DFT results

1. unmodified nickel (111), ordered monolayer of the thiol C6H6S (R-SH → RS* + ½ H2, R = phenyl), 4.81 molecules per nm², 2 per cell: optB88-vdW on rev-vdW-DF2 geometries (remark: not checked against measurements; uncertain by about 0.2 μB) spin moment change Δm_s of the FM slab on coating -0.4 μB per molecule